crystal & space group & case & measured & functional & computed electronic band gap [eV] \\
\hline
Li$_{4}$TaBiNb$_{2}$O$_{12}$ & R3, #146 & -1.5% [0001] uniaxial strain & - & PBE0@PBE & 4.42 \\
Sc$_{2}$Se$_{3}$ & Pnma, #62 & (100) biaxial strain, ε = -1% & unstrained Sc2Se3 (Fddd): band gap = 2.13 eV & r²SCAN & 0.47 \\